First-principles data

Measurements on Mg2SiO4 (Pnma) find a static permittivity of 6.22. Within PBEsol, Mg$_{2}$SiO$_{4}$ [I$\bar{4}$2d] is found to have a static dielectric constant κ of 9.5.
Within PBEsol, YLaAl$_{2}$O$_{6}$ [R$\bar{3}$] is found to have a static dielectric constant κ of 15.7.
Within r2SCAN+D3(BJ), K$_{4}$H$_{2}$ClBr [P2/m] is found to have a static dielectric constant κ of 5.9.
Within r2SCAN+D3(BJ), Sr$_{2}$AuO$_{2}$Br [R$\bar{3}$m] is found to have a static dielectric constant κ of 7.8.
Within r2SCAN, Sr$_{3}$Al$_{2}$P$_{4}$ [C2/c] is found to have a static dielectric constant κ of 14.9.
ZnAl2HfO6 [R3] was studied in r2SCAN, where its static dielectric constant κ equals 14.8.
LuAgSSe [R$\bar{3}$m] (biaxial ε$_{∥}$ = -1.5%, (11$\bar{2}$0) plane) was studied in r2SCAN, where its static dielectric constant κ equals 20.4.
K2HfTeO6 [Fm-3m] was studied in PBEsol, where its static dielectric constant κ equals 16.2.
Within PBEsol, ScGaAl$_{2}$N$_{4}$ [P$\bar{4}$2m] is found to have a static dielectric constant κ of 10.4.
CsZnCuSe2 [Cmme] was studied in PBEsol, where its static dielectric constant κ equals 10.5.
Within r2SCAN, MgCdZnO3 [P-3m1] (-2% uniaxial strain along [0001]) is found to have a static dielectric constant κ of 16.7.
LiYS$_{2}$ [I4$_{1}$/amd] (biaxial ε$_{∥}$ = -0.8%, (001) plane) was studied in PBEsol, where its static dielectric constant κ equals 20.3.
Cs$_{2}$Bi$_{2}$O$_{5}$ [P1] was studied in PBEsol, where its static dielectric constant κ equals 13.5.
In2TiO5 [Cmcm] was studied in PBEsol, where its static dielectric constant κ equals 21.9.
Within r2SCAN, K6B2SbAsP2 [P1] is found to have a static dielectric constant κ of 9.2.
Within r2SCAN, KAsF$_{6}$ [R$\bar{3}$] (uniaxial strain ∥ [0001]: -1.5%) is found to have a static dielectric constant κ of 5.1.
LaYTa$_{2}$O$_{8}$ [P2] (biaxial ε$_{∥}$ = +2.4%, (001) plane) was studied in r2SCAN, where its static dielectric constant κ equals 23.0.
Within r2SCAN, Bi$_{2}$Si$_{2}$O$_{7}$ [C2/m] (under 6 GPa pressure) is found to have a static dielectric constant κ of 15.6.
MgCdZnMoO$_{6}$ [R3] was studied in r2SCAN, where its static dielectric constant κ equals 24.2.
In the lab, Zn2SiO4 (willemite, R-3) shows a static permittivity of 6.6 (ceramic, millimetre-wave frequency). Zn$_{2}$SiO$_{4}$ phase II was studied in PBEsol, where its static dielectric constant κ equals 9.5.
Na2ZnSiTe4 [I-4] was studied in PBEsol, where its static dielectric constant κ equals 11.3.
ordered In$_{0.2}$Al$_{0.8}$Sb [Imm2] (+3% equibiaxial strain in (001), other strain components zero) was studied in r2SCAN (remark: doubtful), where its static dielectric constant κ equals 13.4.
MgCdZnTe3 [Imm2] was studied in PBEsol (remark: doubtful), where its static dielectric constant κ equals 10.3.
RbCdClBr$_{2}$ [P2$_{1}$/m] (biaxial ε$_{∥}$ = +0.75%, (001) plane) was studied in PBEsol, where its static dielectric constant κ equals 8.7.